According to DFT-r2SCAN, LaPbSbO6 [#149] (under 10 GPa pressure) (remark: without LO-TO splitting) has a maximum zone-center phonon frequency (no LO-TO splitting) of 706 1/cm. According to DFT-r2SCAN, Al2NP [#115] has a lowest Γ-point phonon frequency excluding acoustic modes (imaginary reported as negative) of 126.2 1/cm, a mean high-frequency relative permittivity of 6.626 and a zero-frequency electronic refractive index (directional average) of 2.574. According to PET-OMAD-S (machine-learned potential), intermetallic CaAg [#63] (at the lattice parameters of YAg) (remark: without LO-TO splitting) has a maximum zone-center phonon frequency (no LO-TO splitting) of 209 1/cm. According to DFT-r2SCAN, NbWSi2C4 [#156] has an E_form of 0.05 eV atom⁻¹.